First-principles data

Task: estimate the r2SCAN on HSE06 geometries result for an oxygen vacancy paired with aluminum substituting for titanium in anatase titania (charge +2, spin 1/2, about C1 symmetry, nucleus: O with 3 Ti at 1.93 to 1.99 Å, 2.71 Å from the atom with the most spin) (remark: the defect's images may have set the spin's place; in a test radical the isotropic part was over 25% off the all-electron value).
Answer: isotropic ¹⁷O hyperfine coupling a -11.3 MHz and axial ¹⁷O hyperfine coupling b (A∥ = a + 2b) -8.40 MHz

Task: estimate the DD-PBE0 on HSE06 geometries result for C on O's site next to a vacancy of O in bixbyite In2O3 (Ia-3) (charge +1, spin 1/2, about C1 symmetry, nucleus: C with 4 In at 2.11 to 2.45 Å, part of the defect and with the most spin) (remark: this charge is never the stable one).
Answer: isotropic ¹³C hyperfine coupling a 64.8 MHz, axial ¹³C hyperfine coupling b (A∥ = a + 2b) 59.7 MHz and net spin on the atom (in its Voronoi cell) 0.735 electrons

Q: What does r2SCAN meta-GGA give for Si-rich a-SiN:H (13% H) containing one added Zn atom (energetically preferred site of each cell, arithmetic mean over cells) (remark: not checked against measurements; the glass is a bond-switching model)?
A: The transition level above valence band (+2/0) is 0.37 eV.

Q: What does DFT-LDA give for wurtzite AlN with Li on 12.5% of the cation sites and Si on 25% of the cation sites (stress-free, one quasi-random Al30Si12Li6N48 cell, single domain) (remark: not checked against measurements)?
A: The piezoelectric constant e33 is 1.75 C/m², the piezoelectric constant e31 is -0.60 C/m², the piezoelectric constant e15 is -0.31 C/m² and the piezoelectric constant e31,f of a clamped film is -1.15 C/m².

Q: What does r2SCAN meta-GGA give for polar orthorhombic (Pca21) ZrO2 with Ti on 3.12% of the cation sites (stress-free, one quasi-random Zr31TiO64 cell, uniform polarization reversal through the tetragonal structure) (remark: not checked against measurements)?
A: The switching barrier is 35.2 meV per formula unit, the energy of the reversed state relative to the start, with the dopants left in place is 0.0 meV per formula unit and the spontaneous polarization (half the charge switched along c) is 50.5 μC/cm².

Q: What does ωB97X-D3(BJ) give for the reactant complex of the gas-phase reaction Ru(tmm)(CO)2 + Si(OH)(NH2)3 → RuH(OSi(NH2)3)(tmm)(CO)2 (singlet; second reactant: a molecular model of a silanol on nitride; surface modeled: silicon nitride; tmm: trimethylenemethane)?
A: The H-O distance (bond that the reaction breaks) is 0.97 Å, the H-O Mayer bond order (bond that the reaction breaks) is 0.89, the Ru-H distance (bond that the reaction forms) is 2.83 Å, the Ru-H Mayer bond order (bond that the reaction forms) is 0.02, the Ru-O distance (bond that the reaction forms) is 3.47 Å and the Ru-O Mayer bond order (bond that the reaction forms) is 0.00.

Q: What does scalar-relativistic LDA give for an isolated Si⁰–Mn⁰ atom pair (head-on impact, CM-frame energies, lowest electronic state obtained) (remark: not checked against measurements)?
A: The distance of closest approach (at 1000 eV) is 0.4451 Å and the distance of closest approach (at 3000 eV) is 0.294 Å.

Task: estimate the r2SCAN+rVV10 result for a Pca2_1 Hf0.5Zr0.5O2 (101) slab in vacuum (12 cation layers) (polar axis: c, ordering: alternate Hf/Zr planes, supercell: 1×2, O²⁻ transferred from negative to positive face: 1 per 74 Å²) (remark: the same calculation in HSE06 missed its lab check; the k-mesh can miss a band edge).
Answer: ionisation energy (from the bulk band edge, polarization's positive face) 7.20 eV and ionisation energy (from the bulk band edge, polarization's negative face) 6.24 eV